Computed values

the study of adsorption in HSE06 (starting from r2SCAN+rVV10's structures) predicts that the (110) surface of Cs2SeS [Imm2] has a HSE06 adsorption energy of CO of -1.07 eV. the study of adsorption in HSE06 (starting from r2SCAN+rVV10's structures) predicts that the (001) surface plane of monoclinic Bi2Se3 [C2/m] has a HSE06 adsorption energy of CO of 0.02 eV.